Computed values

Q: What does DFT (r2SCAN) give for the point defect Tc_{Si} in β-Si3N4 in No. 176 (charge -1, atom: N with 2 Si at 1.68 to 1.69 Å and 1 Tc at 1.88 Å, 1.9 Å from the defect)?
A: The ground-state Bader charge of N is -1.97 e and the defect-induced change in the Bader charge on nitrogen is 0.34 e.

Q: What does DFT (r2SCAN) give for the N_{O}–H_{i} center in quartz (SiO2) in No. 154 (charge 0, atom: N with 1 H at 1.02 Å and 2 Si at 1.69 to 1.70 Å, part of the defect)?
A: The ground-state Bader charge of N is -1.99 e.